According to HISS, a 2D sheet of SiSSe (P21/c) (1-layer slab) has an ionization energy of 7.3 eV.
According to PBEsol, a (110) slab of TaAu2Cu (P4/mmm) (8.2 Å thick film) has a work function of 4.7 eV.
At the r2SCAN+rVV10 level, the Pd_{Rh} defect in ytterbium rhodium silicide (I4/mmm) (substituted fraction x = 1/10) shows a density of states within about 0.4 eV of the Fermi level of 2.110 states/eV per atom.
At the r2SCAN level, MgNi2Te3 (P6322) shows a density of states within about 0.4 eV of the Fermi level of 0.577 states/eV per atom and a highest zone-centre vibration of the computed cell of 275.9 cm⁻¹.
At the TPSS level, Sc2IrAl (Fm-3m) shows a density of states within about 0.4 eV of the Fermi level of 0.424 states/eV per atom.
According to PBEsol, a (001) slab of Hf3CoGe2 (Pnma) (5.1 Å thick film) has a density of states within about 0.2 eV of the Fermi level of 0.841 states/eV per atom.
At the r2SCAN+rVV10 level, a (100) slab of VCoGe (Pnma) (8.9 Å thick film) shows a work function of 4.0 eV.
According to HSE06, a neutral Zn vacancy (site 2 of 4) in YSc3Zn8 (P3m1) (36-atom cell, from the pure elements) (remark: doubtful: it includes the strain energy of another functional's geometry) has a formation energy of 1.9 eV.
According to r2SCAN, ordered Li2Sn0.5Si0.5S3 (P1) has an energy of mixing from Li2SiS3 and Li2SnS3 in the Cc structure of 2.791 meV/atom.
According to r2SCAN, Ti3Sn (Pmmn) has a density of states within about 0.4 eV of the Fermi level of 1.040 states/eV per atom.
According to r2SCAN, In7P6As (Cm) has a formation energy of -0.4 eV per atom.
According to PET-MAD-S 1.6 (machine-learned potential), a (110) slab of Ba2LaAu (P4mm) (8.3 Å thick film) has a surface energy of 0.4 J/m².
According to r2SCAN, a (010) slab of Cu2CdGeS3Te (Cm) (4.0 Å thick film) has an ionization energy of 5.8 eV.
At the PBEsol level, TiMo8 (I4/mmm) shows a volume of 15 Å³ per atom.
According to PBEsol, the neutral H_{i} defect in BaZnIn6 (P4/mmm) (supercell size: 32 atoms, reference: pure elements) has a formation energy of 0.5 eV.
According to PBEsol, BaMgIn3 (I-4m2) has a volume of 28 Å³ per atom.
According to r2SCAN, ordered Hg0.25Zn0.75S (Amm2) has a volume of 21 Å³ per atom.
According to r2SCAN, a (110) slab of LaY2In3 (P4/mmm) (10.6 Å thick film) has a work function of 3.3 eV.
At the BEEF-vdW level, a (10-10) slab of CuIn6Sb2 (P-62m) (20.4 Å thick film) (remark: doubtful: it includes the strain energy of another functional's geometry) shows a surface energy of 0.3 J/m².
At the r2SCAN+D3(BJ) level, ordered InTe0.5Se0.5 (P2/m) shows a density of 5.483 g/cm³, a mean distance to the nearest neighbour of 2.701 Å, a lattice constant a of 7.200 Å, a lattice constant b of 4.190 Å, a lattice constant c of 9.014 Å and a β of the conventional cell of 103.7 °.
According to HSE06, a (010) slab of Y8Zn2In (C2/m) (7.7 Å thick film) has a calculated band gap of 0.0 eV.
According to r2SCAN+D4, InGa2As2Sb (Cm) has a hole mass (harmonic mean over directions) of 0.064 m_e.
According to r2SCAN, CaPtAl4 (Cmcm) has a formation energy of -0.7 eV per atom.
According to LDA, Te2AsPS (C2/m) has a bulk modulus of 42 GPa.